First-principles data

Crystal  Space group  Functional  Result  expt.
LuSi3  Cmcm  r²SCAN+rVV10  magnetization M 0.0 μ_B/atom  -
Pb3AgCs  I4mm  DFT-r2SCAN  ρ 8.43 g/cm^3; formation energy with respect to competing phases 55 meV per atom; atomisation energy per atom 2.56 eV per atom; electronic DOS g(EF) 0.51 per eV per atom  -
Mn2BaSb2  I4/mmm  DFT-r2SCAN  DOS effective mass of electrons mde 0.66 m₀; minimum directional electron effective mass 0.29 m₀; largest principal value of the conduction-band effective mass tensor 0.93 m₀; interband spacing to the next-higher band at the electron band edge 0.37 eV; m*_DOS,h 2.18 m₀; hole effective mass in the lightest direction 0.38 m₀  -
Cs2LiTaS4  Fddd  DFT-HSE06  calculated min. direct gap 3.76 eV; ρ 3.59 g/cm^3  -
BiCuCa  P63mc  DFT-r2SCAN  atomic volume 25 Å3/atom  -
Li2B  Cmcm  r²SCAN, from the optical spectrum  free-carrier plasma energy 4.74 eV  -
NaLiSc2O4  R-3m  DFT-r2SCAN  heat of formation -3.2 eV per atom  -
LiSH  Cc  DFT-r2SCAN  ρ 1.41 g/cm^3; formation energy with respect to competing phases -30 meV per atom; atomisation energy per atom 3.16 eV per atom  LiSH (P42/mmc): density = 1.38 g/cm³